Computed values

Compound  System  Method  Remark  Result
Ir(acac)3 adsorbed on Al-precovered Ir(111) (11.2 Al/nm²)  1.61 nm² cell, acac: acetylacetonate  rev-vdW-DF2  the surface itself rearranges; the layer rearranges into a higher form than its reference, and a lower one may exist; the search may have missed a lower arrangement of the layer  net Bader charge on the adsorbate -4.71 e; work function change on adsorption -1.04 eV
Ru(Me-amd)2(CO)2 adsorbed on Ru(0001) precovered with 5.0 CH3 per nm²  1.59 nm² cell, Me-amd: N,N'-dimethylacetamidinate  rev-vdW-DF2  -  net Bader charge on the adsorbate -1.08 e; work function change on adsorption -0.42 eV; highest harmonic wavenumber of the adsorbate 3047 cm-1
Rh(CH2CHCH2)(CO)/Rh(100)  -  rev-vdW-DF2  -  net Bader charge on the adsorbate -0.33 e; work function change on adsorption (one adsorbate per 1.16 nm²) -0.34 eV; highest harmonic wavenumber of the adsorbate 3072 cm-1
CH3CN adsorbed on the Si-terminated CoSi2(111) surface pre-covered by 5.4 N nm⁻²  lateral cell area: 1.12 nm²  rev-vdW-DF2  the surface itself rearranges; the layer has a lower arrangement that the search missed; may include a further rebuilding of the surface; the layer is metastable  net Bader charge on the adsorbate -0.08 e; work function change on adsorption -1.09 eV; highest harmonic wavenumber of the adsorbate 3024 cm-1